DFT results

r2SCAN+U gives CuMnWCl6 (space group P3) a density of 4.00 g/cm³ and an energy above competing phases of 26 meV/atom.
r2SCANh predicts that Ca2TiO4 (space group P21/c) has a formation energy of -3.35 eV/atom.
DFT-r2SCAN predicts that MnAsTe (space group P21/c) has a density of 5.98 g/cm³, a cohesive energy of 3.09 eV/atom and a states at Fermi level of 0.22 per eV per atom.
r2SCAN+rVV10 predicts that Nd4O4Se3 (space group Amm2) has a bulk modulus of 91 GPa.
DFT-r2SCAN predicts that MnRu2 (space group Pnma) has a net magnetic moment of 0.00 μB/atom.
r2SCAN+rVV10 gives ZnMn3Te4 (space group I-42m) a density of 5.39 g/cm³ and a cohesive energy of 3.27 eV/atom.
DFT-r2SCAN gives Sr2Cu(PO4)2 (space group C2/m) a formation energy of -2.69 eV/atom.
r2SCAN+rVV10 gives CsRb2Au3Te3 (space group R-3c) a density of 6.42 g/cm³, an energy above competing phases of 32 meV/atom and a cohesive energy of 3.10 eV/atom.
r2SCAN+rVV10 predicts that CuAlP2Se6 (space group R3) has a formation energy of -0.36 eV/atom.
r2SCAN+U linear response gives CaMnTc2O6 (space group P42/nmc) (transition: Néel) a Curie-Weiss temperature by linear response of -530 K.
DFT-r2SCAN predicts that ZnSnF6 (space group R-3) has a net magnetic moment of 0.00 μB/atom.
DFT-r2SCAN predicts that ThMnAl (space group Imma) has a net magnetic moment of 0.00 μB/atom.
r2SCAN+rVV10 gives BaSi3P2S4 (space group P21) a density of 3.01 g/cm³ and a cohesive energy of 4.53 eV/atom.
r2SCAN+rVV10 gives ThP2O7 (space group C2/c) a density of 3.82 g/cm³, an energy above competing phases of 40 meV/atom and a cohesive energy of 6.31 eV/atom. As measured, ThP2O7 (α, cubic, Pa-3) has a density of 4.06 g/cm³ (powder).
r2SCAN+rVV10 gives K2CuP2O7 (space group P-421m) a density of 2.99 g/cm³, an energy above competing phases of -2 meV/atom and a cohesive energy of 4.98 eV/atom.
r2SCANh gives RbLi3TiS4 (space group R3m) a formation energy of -1.57 eV/atom.